First-principles data

[HSE12s] V11Mo intermetallic (space group Immm) (remark: doubtful: it relaxed to a cell whose proportions differ from the given one's by over 8%): V/N = 13.2 Å³ per atom
[DFT-r2SCAN] CaYZn2Ga4 intermetallic (space group Amm2): V/N = 19.0 Å³ per atom
[vdW-DF-C09] strontium cadmium oxide Sr2CdO3 (space group I4/mmm): V/N = 15.5 Å³ per atom
[DFT-PBEsol] Al2PAs (space group R3m) (remark: doubtful: it relaxed to a cell whose proportions differ from the given one's by over 8%): V/N = 21.7 Å³ per atom